Calculated properties

At the DFT-PBEsol level, monoclinic MnCu$_{5}$(001) surface [P2/m, monoclinic] (19.0 Å thick film) shows a near-Fermi-level density of states (DOS, window half-width ≈ 0.2 eV) of 0.441 states/eV per atom, a spin polarization ratio near the Fermi energy of -31.18 % and a maximum local spin moment of 3.567 μB.
At the DFT-PBE level, orthorhombic LaYTe$_{6}$ [Amm2, orthorhombic] shows a near-Fermi-level density of states (DOS, window half-width ≈ 0.2 eV) of 0.256 states/eV per atom.